Calculated properties

crystal & case & method & remark & result \\
\hline
free-standing Hf0.5Zr0.5O2 slab (parent phase: polar orthorhombic Pca21, orientation: (011), cation layers: 8) & polar axis ∥ c, alternating Hf/Zr planes, relaxed in-plane cell, as-cut areas, clean, +/− faces from as-cut P & PBEsol on r²SCAN+rVV10 geometries & not checked against measurements; the film left that phase as it relaxed, and what it became depends on the search & excess energy per surface area (mean of both faces, relative to the crystal) 0.940 J/m²; energy relative to the bulk monoclinic (P21/c) phase 330.0 meV per cation; vacuum level at the polarization's positive face minus that at its negative face 0.00 eV \\
free-standing HfO2 slab (parent phase: polar orthorhombic Pca21, orientation: (011), cation layers: 7) & bulk polarization along c, pristine surfaces & one-shot HSE06 on r²SCAN+rVV10 orbitals and geometries & not checked against measurements; includes the effect of the field from its faces' net charge; it may have no barrier to the lower form; only metastable & excess energy per surface area (mean of both faces, relative to the crystal) 1.756 J/m²; energy relative to the bulk monoclinic (P21/c) phase 653.5 meV per cation \\
a free-standing (111) film of 5 cation layers cut from polar orthorhombic (Pca21) ZrO2 & polar axis c, at +1.5% biaxial strain, bare & one-shot HSE06 on r²SCAN+rVV10 orbitals and geometries & not checked against measurements; includes the effect of the field from its faces' net charge & excess energy per surface area (mean of both faces, relative to the equally strained crystal) 1.280 J/m²; energy relative to the bulk monoclinic (P21/c) phase without strain 456.5 meV per cation \\